GaAl7N8 [Cm] / r2SCAN / frequency of the highest polar LO mode: 904 1/cm
TaPtAl [F-43m] / r2SCAN / frequency of the highest polar LO mode: 296 1/cm
InAlN2 [Pna21] / r2SCAN / frequency of the highest polar LO mode: 801 1/cm
In2TeSe2 [I41md] / r²SCAN and r²SCAN+rVV10 / frequency of the highest polar LO mode: 239 1/cm